With OFR2, we obtain for InPdF6 (P2/c, no. 13) (remark: doubtful: it includes the strain energy of another functional's geometry) a relative energy vs. P-1 ordering of -35.59 meV per atom.